{"compound": "ordered Mg₀.₂₅Hg₀.₂₅Zn₀.₃₇₅Cd₀.₁₂₅S", "space_group": "Pm, monoclinic", "method": "hybrid DFT (HSE06)", "enthalpy of mixing ΔH_mix from the R3m end members MgHgZn₂S₄ and MgHgCd₂S₄ [meV per atom]": 2.569}
{"compound": "MgHgZnCdS4", "space_group": "Pm", "method": "hybrid DFT (HSE06)", "enthalpy of mixing ΔH_mix from the R3m end members MgHgZn₂S₄ and MgHgCd₂S₄ [meV per atom]": -0.949}